DFT results

Task: estimate the ωB97M-V/C-PCM//B3LYP-D4 result for the aqueous reaction Br2 + Ga(OH)2(SbH2)(H2O) → SbH2Br + GaBr(OH)2(H2O) (undissociated molecules at 1 mol/L in pure water, no explicit solvent) (remark: checked against only a few measurements).
Answer: Gibbs free energy of reaction at 25 °C -247.5 kJ mol⁻¹

Task: estimate the DLPNO-CCSD(T)/CBS//B3LYP-D4 plus ωB97M-V/SMD solvation result for the solution-phase process Si(NH2)3(N(CH3)2) + HF → CH3(NHCH3) + SiF(NH2)3 (solvent: water) (1 M undissociated species in pure water, implicit solvent only) (remark: checked against only a few measurements; the continuum hydrates HF too weakly).
Answer: Gibbs free energy of reaction at 25 °C -112.0 kJ mol⁻¹

Task: estimate the ωB97M-V/SMD//B3LYP-D4 result for the reaction of HF with Si(OH)2(CH2SiH3)2 in water to give SiH3(CH3) and SiF(OH)2(CH2SiH3) (1 M undissociated species in pure water, implicit solvent only) (remark: checked against only a few measurements; the continuum hydrates HF too weakly).
Answer: Gibbs free energy of reaction at 25 °C -137.1 kJ mol⁻¹ and ΔE_rxn (electronic) -128.8 kJ mol⁻¹

Task: estimate the LC-ωPBE-D3(BJ)/SMD//B3LYP-D4 result for the aqueous-phase reaction between SiF(NH2)3 and H3PO4 giving SiF(NH2)2(OP(O)(OH)2) and NH3 (1 M undissociated species in pure water, implicit solvent only) (remark: checked against only a few measurements).
Answer: Gibbs free energy of reaction at 25 °C -50.5 kJ mol⁻¹

Q: What does LC-ωPBE-D3(BJ)/SMD//B3LYP-D4 give for the reaction of HF with Si(GeH3)2(SiH3)(SiH2OH) in water to give SiH2F(OH) and SiH(GeH3)2(SiH3) (1 M undissociated species in pure water, implicit solvent only) (remark: checked against only a few measurements; the continuum hydrates HF too weakly)?
A: The Gibbs free energy of reaction at 25 °C is -120.1 kJ mol⁻¹.

Task: estimate the ωB97M-V/C-PCM//B3LYP-D4 result for the reaction of H3PO4 with GeH3(OH) in water to give H2O and P(O)(OH)2(OGeH3) (1 M undissociated species in pure water, implicit solvent only) (remark: checked against only a few measurements).
Answer: Gibbs free energy of reaction at 25 °C -8.3 kJ mol⁻¹

Task: estimate the ωB97M-V/SMD//B3LYP-D4 result for the reaction of HCl with GeH2(GeH3)2 in water to give GeHCl(GeH3)2 and H2 (1 M undissociated species in pure water, implicit solvent only) (remark: checked against only a few measurements).
Answer: Gibbs free energy of reaction at 25 °C -51.0 kJ mol⁻¹ and ΔE_rxn (electronic) -52.7 kJ mol⁻¹

Task: estimate the DLPNO-CCSD(T)/CBS//B3LYP-D4 plus ωB97M-V/SMD solvation result for the process HF + SiF3(OSi(OSiH3)3) → SiF4 + Si(OH)(OSiH3)3 in the aqueous phase (1 M undissociated species in pure water, implicit solvent only) (remark: checked against only a few measurements; the continuum hydrates HF too weakly).
Answer: Gibbs free energy of reaction at 25 °C -17.5 kJ mol⁻¹

Task: estimate the ωB97M-V/C-PCM//B3LYP-D4 result for the reaction of HF with SiH3(OH) in water to give SiH3F and H2O (1 M undissociated species in pure water, implicit solvent only) (remark: checked against only a few measurements).
Answer: Gibbs free energy of reaction at 25 °C -29.6 kJ mol⁻¹